amorphous InGaZnO₄ with 6.9 OH/nm², reaction MoO2Cl2 → MoO2Cl* + Cl* at a full inhibitor layer of butanethiol (bound by BuSH + OH* → C4H9S* + H2O; 5.2 per nm²), less one molecule per cell,, cell footprint 1.16 nm² / optB88-vdW//r²SCAN+rVV10 (remark: not checked against measurements; one patch of a glass that a learned potential made; the slab has a lower form; the top may be a constrained point on the way into the layer) / transition-state energy (relative to the separated reactants): -0.61 eV
transfer of one hydrogen atom from N₂H₄* to the surface, leaving NH₂NH*, on Ru(0001) initially covered with 1.9 Cp rings/nm², 1.59 nm² of surface per periodic cell / r²SCAN+rVV10//rev-vdW-DF2 (remark: the same calculation in rev-vdW-DF2 missed its lab check on clean surfaces' barriers; any barrier to entering the layer is left out) / energy of the transition state relative to the gas-phase reactant: -0.58 eV
Al₃Os₂ (I4/mmm), vacant Os site (VOs) / r2SCAN meta-GGA / relaxation volume (125-site supercell): -1.0 Å³
SiH2I2 adsorbed on dried amorphous SiO2, with strained, exposed Si and 1.4 free OH per nm², coverage 0.69 per nm², intact / RPBE-D3//r²SCAN+rVV10 (remark: the same calculation in r2SCAN+rVV10 missed its lab check; one small patch, and a learned potential made the glass; the surface is metastable, as it has a lower form; at best metastable, as a reacted form is lower in r2SCAN+rVV10) / adsorption energy (negative if bound): -0.63 eV
RhAl (Pm-3m), free-standing 1.05 nm thick (110) film, 5 atomic layers, with 8 O atoms/nm² adsorbed in an ordered layer on the top face / PBEsol on rescaled r²SCAN geometries (remark: this method missed its lab check on elements' work functions) / work function (mean of the top and bottom faces): 5.44 eV
2H-WS2 (P63/mmc), interstitial Cu / HSE06 + a hydrogenic model with r²SCAN's band mass (remark: a lower state may be missing; less sure for a partly filled d or f shell; this method missed its lab check) / transition level above valence band (+1/0): 1.51 eV / transition level below conduction band (+1/0): 0.08 eV
isolated Mn atom on unsupported graphene with a divacancy whose rim has 4 C sites occupied by N / r²SCAN+rVV10 (remark: not checked against measurements; the atom falls into the opening, which then holds it; leaving the opening costs more) / barrier to pass through the sheet from where it lands: 0.00 eV
bare W(110) slab, reaction Hf(NMe2)4 → Hf(NMe2)3* + NMe2* (Hf(NMe2)4 = tetrakis(dimethylamido)hafnium) at a full inhibitor layer of hexamethyldisilazane (bound by SiMe3(NHSiMe3) → Si2C6H18N* + ½ H2; 2.0 per nm²), 1.48 nm² slab cell, gas phase at 10 Pa / transition-state theory on r²SCAN+rVV10 (remark: not checked against measurements; from a constrained structure, not a true saddle; the final products' energy is unknown; the inhibitors move aside, over an unknown barrier; with estimated vibrations) / log10 of the net rate per site in s⁻¹, ignoring competing reactions (150 °C): -41.6 / log10 of the net rate per site in s⁻¹, ignoring competing reactions (250 °C): -35.0 / log10 of the net rate per site in s⁻¹, ignoring competing reactions (350 °C): -30.5
the gas-phase dissociation TaH2F2 → TaH2F + F / ωB97M-V//ωB97X-D3(BJ) (remark: not checked against measurements) / bond dissociation energy at 0 K: 6.67 eV
zinc-blende InP, substitutional Cl on the P site (ClP), in the q = +2 charge state / r2SCAN meta-GGA / distance from Cl to In (the 2 nearest In): 2.89 Å / stretching force constant between Cl and In (the 2 nearest In): 0.0 eV/Å² / distance from Cl to In (the 3rd to 4th nearest In): 2.89 Å / stretching force constant between Cl and In (the 3rd to 4th nearest In): 0.0 eV/Å²
a free-standing (100) film of 8 cation layers cut from tetragonal (P42/nmc) ZrO2, indexed on a 3.6 × 3.6 × 5.2 Å cell, with 1 HF taken up on each face per 37 Å² cell / PBEsol on r²SCAN+rVV10 geometries (remark: not checked against measurements) / surface energy (mean of both faces, relative to the crystal and free HF at 0 K): 0.4 J/m2 / energy relative to the bulk monoclinic (P21/c) phase and free HF at 0 K: 202.6 meV per cation / energy of the crystal that it was cut from relative to the bulk monoclinic (P21/c) phase: 78.7 meV per cation
initially bare RuO2(110), after replacing 3.4 O per nm² by 2 Cl each, 1.18 nm² cell / r²SCAN+rVV10 (remark: its electronic state is in doubt) / mean Bader charge (added Cl bonded to 2 Ru): -0.41 e / mean Cl-Ru bond length (added Cl bonded to 2 Ru): 2.366 Å
Co (Fm3̄m), free-standing 1.4 nm thick (111) film, 7 monolayers, 300 K, transport along [12̄1] / r²SCAN on rescaled PBEsol geometries (remark: not checked against measurements) / ballistic conductance per width (Fermi level shifted by -0.2 eV): 20.1 G₀/nm / ballistic conductance per width (Fermi level shifted by -0.1 eV): 20.0 G₀/nm / ballistic conductance per width (Fermi level shifted by +0.1 eV): 20.4 G₀/nm / ballistic conductance per width (Fermi level shifted by +0.2 eV): 20.2 G₀/nm
Si(111) with a full layer of F, one on each top Si atom, etch step (*Si)3SiF + ClF(g) → (*Si)2SiF2 + *SiCl (ClF breaking the Si-Si back bond), simulation cell with a 1.15 nm² cross-section parallel to the surface / r²SCAN+rVV10 (remark: not checked against measurements) / adsorption energy before reaction (negative if bound): -0.18 eV
MeNCH2 adsorbed on bare Cu(111), adsorbed without dissociation, 1.14/nm² / vdW-DF2 (remark: the same calculation in r2SCAN+rVV10 missed its lab check) / adsorption energy (negative if bound): -0.57 eV
HCHO(a) → CH₂(a) + O(a) on NiAl(110)-Al/Ni / RPBE//rev-vdW-DF2 / activation barrier from the adsorbed reactant: 0.70 eV / energy of the transition state relative to the gas-phase reactant: 0.28 eV
gaseous CoI(CO)⁻, doublet, anion of: carbonyliodocobalt / ωB97X-D3(BJ) / Co-I distance: 2.485 Å / Co-C distance: 1.689 Å / C-Co-I angle: 180 degrees
α-Al2O3 (R-3c), C on Al's site next to C on Al's site, charge +2, Ci symmetry, local vibrational mode: the 3rd highest of 6, shared by the defect's C and C / RPBE at r²SCAN's lattice (remark: its lab check passed, but had no case like this) / harmonic wavenumber: 1303 cm-1
lone Al adatom on TiN(111) with O filling all the sites that the next N layer would occupy / rev-vdW-DF2 (remark: the same calculation in r2SCAN+rVV10 missed its lab check on metal adatoms; an idealized termination) / adsorption energy from the free atom (negative if bound): -3.562 eV
gas-phase dissociative electron attachment e⁻ + HfCpCl → HfCl + Cp⁻ / CCSD(T)//ωB97X-D3(BJ) (remark: not checked against measurements; a ground state's spin is unsure) / thermochemical threshold energy at 0 K: 2.76 eV
the 180° domain wall on (010) in polar orthorhombic (Pca21) Hf0.5Zr0.5O2, with the tetragonal pattern reversed and the polar layers in register, which is locally Pbca, cations ordered in planes that alternate along c, at +1% biaxial strain across the polar axis / HSE06 on r²SCAN+rVV10 geometries (remark: not checked against measurements) / calculated band gap (of a single domain, on the supercell's k-mesh): 5.6 eV / calculated band gap (with the walls, on the supercell's k-mesh): 5.5 eV / valence band edge relative to a single domain's: 0.00 eV / conduction band edge relative to a single domain's: -0.07 eV
second transition state in the aqueous cleavage of the Si-Si bond of SiH2(OH)-SiH(SiH3)2 (a cluster model of silicon) by F⁻, 3 further explicit waters, etchant at 1 mol/L, associative path; at this point: Si-Si breaks / B3LYP-D4/C-PCM / Si-Si distance (bond to the leaving group): 3.143 Å / magnitude of the imaginary frequency: 73 cm-1
reaction Al(N(CH3)2)(iPr-amd)* → Al(iPr-amd)* + N(CH3)2* on Al/Co-terminated CoAl(110), iPr-amd: N,N'-diisopropylacetamidinate / harmonic transition-state theory on rev-vdW-DF2 (remark: this method missed its lab check on barriers) / log10 of the forward rate constant in s⁻¹ (200 °C): 5.9 / log10 of the forward rate constant in s⁻¹ (300 °C): 7.1 / log10 of the forward rate constant in s⁻¹ (400 °C): 7.9 / log10 of the backward rate constant in s⁻¹ (300 °C, per site at unit coverages): 6.7
Cu self-diffusion along the coincidence interface of Cu(111) with Mo(110), matched at 10:8 surface cells, rotated by 5.3°, Mo strained by 0.3% and -1.7% / DFT (PBEsol) (remark: the same calculation in r2SCAN missed its lab check; an idealized interface) / migration barrier of the Cu vacancy (along [-101]): 0.57 eV / migration barrier of the Cu vacancy (along [1-21]): 0.77 eV / migration barrier of the Cu self-interstitial (along [-101]): 0.51 eV / migration barrier of the Cu self-interstitial (along [1-21]): 0.59 eV
adsorbed MoO₂Cl₂ on clean MgO(100), adsorbed without dissociation, 0.71/nm² / r²SCAN+rVV10 (remark: a bond of the surface opens) / net Bader charge on the adsorbate: -0.46 e / vacuum level shift on adsorption: 1.13 eV
a regular O atom near the interface of amorphous Al2O3 on amorphous InGa3Zn2O8, 2.8 Å into the amorphous InGa3Zn2O8 from interface 2, total charge +1, reaction: O-H → H on another O, sought towards the channel's middle / HISS (remark: one path at one site in one model; not checked against measurements) / forward barrier: 0.40 eV
Hf₀.₅Zr₀.₅O₂ in the polar orthorhombic Pca2_1 structure with Al replacing 3.12% and Y replacing 3.12% of the cations, charge-balanced by vacancies on 1.56% of the O sites, zero stress, single Hf₁₅Zr₁₅AlYO₆₃ SQS, lowest-energy unconstrained switching path found, 32 f.u. reversed / HSE06 on r²SCAN+rVV10 geometries (remark: not checked against measurements) / switching barrier: 28.1 meV per formula unit
amorphous 5:1:6 indium-gallium-zinc oxide, O atom (bonded to 1 In and 3 Zn; 3.60 Å from the defect) at interstitial H (charge -1; as a hydroxyl; nearest metals Zn at 2.4 Å, Zn at 2.5 Å, Zn at 2.5 Å, Ga at 2.7 Å and In at 2.8 Å) / r2SCAN meta-GGA (remark: such values missed their lab check; a learned potential made the glass; it may ionize in a larger cell; metals trap two of the electrons, and in HSE06 such forms are almost never as stable as charge +1; includes a lasting rearrangement of the glass) / quadrupole coupling C_Q of ¹⁷O: 1.68 MHz / field-gradient asymmetry η: 0.27
HfAl₃ (I4/mmm), antisite disorder, tetragonal D022, degree of long-range order 0.00 on a scale from 0 for random to 1 for ordered / DFT (PBEsol) (remark: a cell changed shape, which a film might not allow) / density: 6.17 g/cm³ / volume change from the perfect crystal with as many sites (uncertain by 0.5 points or more): 3.1 %
amorphous In-Ga-Zn oxide (In:Ga:Zn = 1:4:1), In atom (bonded to 5 O; to 6 O without the defect; 2.46 Å from the defect) at an O vacancy holding two H (charge 0; as two H on metals; the missing O was bonded to 1 In and 2 Ga; nearest metals Ga at 2.1 Å, Ga at 2.4 Å, In at 2.5 Å, Ga at 2.9 Å and Ga at 3.3 Å) / HSE06 on r²SCAN geometries (remark: such values missed their lab check, which had only other elements; a learned potential made the glass) / quadrupole coupling C_Q of ¹¹⁵In: 279 MHz
C (Fd-3m), interstitial K / HSE06 hybrid DFT (remark: this charge state isn't settled) / distance from the K atom to its nearest neighbour, C (charge -1): 1.85 Å / distance from the K atom to its nearest neighbour, C (charge -2): 1.88 Å
fragmentation of surface-bound C₂H₅ into surface-bound CH₃ and CH₂ on the (001) face of beta-Mo₂N terminated by molybdenum and nitrogen / rev-vdW-DF2 (remark: this method missed its lab check) / activation barrier from the adsorbed reactant: 1.09 eV